DFT results

r2SCAN ΔSCF on r2SCAN+rVV10 geometries predicts that a surface Co atom (bonded to H and 9 Co; level with the adsorbate-free surface's top heavy atom; one of 2 alike) beside reacted SiHCl3 (split into Cl2Si (on Co), H (on Co) and Cl (on Co)) on clean Co(0001) (surface coverage 1.19 nm⁻²) (remark: its lab check passed, but had no case like this; other products may be lower; about the mean of a spin-split line) has a Co 2p3/2 binding energy shift relative to the substrate peak of -0.09 eV, a Co 2p3/2 initial-state shift vs. the substrate line of -0.08 eV and a relaxation contribution to the Co 2p3/2 chemical shift with respect to the substrate peak of -0.01 eV.